Q: What does r²SCAN give for hexagonal La$_3$LiGeS$_7$ (space group P6$_3$)?
A: The second-order elastic constant C$_{11}$ is 106 GPa, the second-order elastic constant C$_{12}$ is 38.0 GPa, the second-order elastic constant C$_{13}$ is 47.2 GPa, the second-order elastic constant C$_{33}$ is 96.4 GPa and the second-order elastic constant C$_{44}$ is 38.7 GPa.

Q: What does r²SCAN+U give for triclinic Mn$_3$CuLa$_4$O$_{12}$ (space group P$\bar{1}$)?
A: The K$_0$ is 165 GPa.

Q: What does r²SCAN give for orthorhombic Cu$_4$Ca$_3$ (space group Cmcm)?
A: The cell volume per atom is 21 A^3/atom.

Task: estimate the r²SCAN result for orthorhombic NiYGe$_3$ (space group Cmmm).
Answer: shear modulus G 68.1 GPa, elastic modulus 168 GPa, Poisson's ratio ν 0.24, density 6.80 g/cc, bulk modulus 105 GPa and A$_U$ 0.20

Q: What does r²SCAN give for monoclinic Ir$_5$RuZr$_6$ (space group P2/m)?
A: The number of 4d electrons per zirconium atom in filled states is 3.0, the occupied Zr 4d band center relative to the Fermi level is -3.21 eV, the number of 4d electrons per ruthenium atom in filled states is 7.4, the occupied Ru 4d band center relative to the Fermi level is -2.62 eV, the number of 5d electrons per iridium atom in filled states is 8.0 and the occupied Ir 5d band center relative to the Fermi level is -3.43 eV.

Q: What does r²SCAN give for SrCu2OSe (space group Cmcm)?
A: The mean atoms-in-molecules (AIM) basin volume for Sr is 17.1 Å³, the mean atoms-in-molecules (AIM) basin volume for Cu is 13.0 Å³, the mean atoms-in-molecules (AIM) basin volume for O is 14.2 Å³ and the mean atoms-in-molecules (AIM) basin volume for Se is 22.7 Å³.

Q: What does r²SCAN give for LiTlSeO4 (space group P63)?
A: The shortest Se–O distance is 1.64 Å, the shortest Li–O distance is 1.93 Å and the shortest Tl–O distance is 2.84 Å.

Q: What does HSE give for monoclinic C$_2$H$_4$Ba$_2$F$_2$O$_6$S$_2$ (space group P2$_1$/c)?
A: The calculated minimum direct band gap is 7.91 eV and the calculated energy gap including spin-orbit interaction is 7.83 eV.

Q: What does r²SCAN+U shifted to the HSE06 gap give for cubic N$_2$H$_8$NaCrF$_6$ (space group Fm$\bar{3}$m)?
A: The n(0) is 1.46, the ion-clamped dielectric constant is 2.13, the 589 nm refractive index is 1.47, the V$_d$ is 83, the lowest photon energy with direct absorption coefficient α$_{dir}$ ≥ 1 μm⁻¹ is 8.51 eV and the calculated absorption onset energy minus bandgap is 2.62 eV.

Q: What does r²SCAN give for orthorhombic ZnCaBaP$_2$ (space group Cmc2$_1$)?
A: The electronic band gap at the r2SCAN level without SOC is 0.25 eV.

Task: estimate the r²SCAN+rVV10 result for monoclinic PaIn$_2$TlBr$_8$ (space group P2/m).
Answer: calculated minimum direct band gap 0.61 eV and calculated energy gap including spin-orbit interaction 0.46 eV

Q: What does r²SCAN+U give for rhombohedral IrCu$_3$Cs$_2$F$_{12}$ (space group R$\bar{3}$m)?
A: The number of 5p electrons per cesium atom in filled states is 6.0, the DOS-weighted average of E − E$_{VBM}$ over occupied Cs 5p states is -7.01 eV, the number of 3d electrons per copper atom in filled states is 9.1, the DOS-weighted average of E − E$_{VBM}$ over occupied Cu 3d states is -3.90 eV, the number of 5d electrons per iridium atom in filled states is 6.4 and the DOS-weighted average of E − E$_{VBM}$ over occupied Ir 5d states is -3.31 eV.

Q: What does r²SCAN give for orthorhombic In$_6$Ti$_5$Hf (space group Immm)?
A: The unsigned on-site spin magnetic moment (Ti, w/ SOC) is 0.95 μ_B.

Q: What does r²SCAN give for tetragonal AlZn$_2$Mn (space group P4/mmm) (remark: metallic, and in good metals electrons carry most of the heat)?
A: The Pugh's ductility index (B/G) is 1.57, the speed of sound (longitudinal) is 5.49 km s⁻¹, the speed of sound (transverse waves) is 3.22 km s⁻¹, the mean acoustic wave velocity is 3.57 km s⁻¹, the Debye temperature (Θ$_D$) is 443 K and the minimum phonon thermal conductivity is 1.2 W m⁻¹ K⁻¹.

Q: What does r²SCAN give for monoclinic PuBeBaN$_3$ (space group P2$_1$/m)?
A: The number of 2p electrons per nitrogen atom in filled states is 4.0 and the occupied N 2p band center relative to the Fermi level is -2.84 eV.

Task: estimate the r²SCAN+rVV10 shifted to the HSE06 gap result for monoclinic C$_5$H$_7$Br$_3$N$_2$ (space group P2$_1$/c).
Answer: refractive index at 589 nm in a direction 36° from the a axis 1.73, n$_b$(589 nm) 1.83 and 589 nm refractive index for polarization 50° off the c-axis 1.95

Q: What does r²SCAN give for cubic In$_2$Sc$_6$C (space group Fm$\bar{3}$m)?
A: The ħω_p is 2.10 eV, the rms band velocity at the Fermi level is 2.44 ×10⁵ m/s, the ρ$_0$ × λ is 28.5 ×10⁻¹⁶ Ω m² and the transport spin polarisation is 40 %.

Q: What does r²SCAN give for LaMnFeGe2 (space group I-4m2)?
A: The number of 5d electrons per lanthanum atom in filled states is 2.3, the occupied La 5d band center relative to the Fermi level is -2.60 eV, the number of 4f electrons per lanthanum atom in filled states is 0.2, the occupied La 4f band center relative to the Fermi level is -1.82 eV, the number of 3d electrons per manganese atom in filled states is 5.6 and the occupied Mn 3d band center relative to the Fermi level is -2.93 eV.

Task: estimate the r²SCAN+rVV10 result for Ca6Ge2NS (space group P21/c).
Answer: mean Bader charge on calcium atoms 1.37 e, mean Bader charge on germanium atoms -2.27 e, mean Bader charge on nitrogen atoms -2.08 e and mean Bader charge on sulfur atoms -1.61 e

Task: estimate the r²SCAN+rVV10 result for orthorhombic HgCuSI (space group Pna2$_1$).
Answer: energy separation ΔE to the next valence band 0.01 eV

Q: What does r²SCAN give for orthorhombic Zn$_3$Pd$_8$As$_2$ (space group Cmmm)?
A: The Pd 4d contribution to N(E$_F$) in states per eV per Pd atom is 0.17, the Zn 3d contribution to N(E$_F$) in states per eV per Zn atom is 0.006, the As 4s contribution to N(E$_F$) in states per eV per As atom is 0.037 and the As 4p contribution to N(E$_F$) in states per eV per As atom is 0.40.

Task: estimate the r²SCAN+rVV10 result for monoclinic C$_{18}$H$_9$BO$_3$ (space group C2/c).
Answer: CBM effective mass 2.70 m0

Task: estimate the r²SCAN+rVV10 result for Sb-121 Mossbauer data on monoclinic Ge$_2$SbSe$_3$ (space group P2$_1$/m).
Answer: Sb Mössbauer shift δ (w.r.t. InSb) -3.74 mm/s, Sb quadrupole coupling constant 15.29 mm/s, V$_{zz}$(Sb) -34.9 ×10²¹ V/m² and quadrupole asymmetry parameter for antimony 0.26

Task: estimate the r²SCAN result for hexagonal Ga$_2$Cu$_3$Y (space group P6$_3$/mmc).
Answer: bulk resistivity times mean free path along the axis where the product is largest 20.7 ×10⁻¹⁶ Ω m²

Q: What does r²SCAN give for AgAu8Zn6 (space group R-3)?
A: The shortest Au–Zn distance is 2.59 Å and the shortest Ag–Zn distance is 2.80 Å.

Q: What does r²SCAN give for triclinic NbO$_2$ (space group P$\bar{1}$)?
A: The second-order elastic constant C$_{44}$ is 103 GPa, the second-order elastic constant C$_{55}$ is 108 GPa, the second-order elastic constant C$_{66}$ is 79.3 GPa, the second-order elastic constant C$_{14}$ is 11.2 GPa, the second-order elastic constant C$_{15}$ is 25.9 GPa and the second-order elastic constant C$_{16}$ is -40.4 GPa.

Q: What does r²SCAN+rVV10 give for monoclinic InTlBr$_4$ (space group P2/c)?
A: The mean Bader charge on thallium atoms is 0.72 e, the mean Bader charge on indium atoms is 1.46 e and the mean Bader charge on bromine atoms is -0.54 e.

Q: What does r²SCAN+U shifted to the HSE06 gap give for Cu2NiTi3(PO4)6 (space group P1)?
A: The n(0) is 1.83, the ion-clamped dielectric constant is 3.35, the 589 nm refractive index is 1.89, the birefringence Δn at long wavelengths is 0.102, the double refraction for 589 nm light is 0.137 and the lowest photon energy with direct absorption coefficient α$_{dir}$ ≥ 1 μm⁻¹ is 2.68 eV.

Q: What does r²SCAN+rVV10 give for cubic La$_6$CaSe$_8$ (space group Fm$\bar{3}$m)?
A: The R at λ = 450 nm is 12 %, the R at λ = 550 nm is 14 %, the R at λ = 633 nm is 10 % and the R at λ = 650 nm is 9 %.

Task: estimate the r²SCAN result for Ag2MnS3 (space group Cc).
Answer: V$_{zz}$(Mn) 0.76 ×10²¹ V/m², quadrupole asymmetry parameter for manganese 0.99, absolute value of the nuclear quadrupole coupling constant of manganese 6.03 MHz and highest pure quadrupole resonance frequency of manganese 1.60 MHz

Q: What does r²SCAN+rVV10 shifted to the HSE06 gap give for hexagonal H (space group P6$_3$/mmc)?
A: The lowest photon energy with direct absorption coefficient α$_{dir}$ ≥ 1 μm⁻¹ is 10.36 eV, the calculated absorption onset energy minus bandgap is 0.15 eV, the lowest photon energy with direct absorption coefficient α$_{dir}$ ≥ 10 μm⁻¹ is 10.53 eV, the coefficient of direct absorption for 589 nm light is 0.00 per μm and the η$_{max}$ of an ideal 0.5 μm thick solar cell (direct transitions only) is 0.0 %.

Task: estimate the r²SCAN result for orthorhombic Pt$_6$YCa$_5$ (space group Cmmm).
Answer: DOS at E$_F$ with SOC 0.21 per eV per atom and cohesive energy with SOC 4.73 eV atom⁻¹